crystal; system; theory; d_min(Cr–P), q = +2 [Å]; d_min(Cr–P), q = +1 [Å]; d_min(Cr–P), q = 0 [Å]
cubic GaP; Cr_{i} defect; HSE06 hybrid DFT; 2.37; 2.42; 2.34